* InMe3 adsorbed on hydroxylated MgO(111), with 13.1 bridging OH per nm², coverage 1.09 per nm², intact: r2SCAN+rVV10 shortest In(adsorbate)-O(surface) bond length 2.28 Å, largest change in In–C bond distance upon adsorption 0.035 Å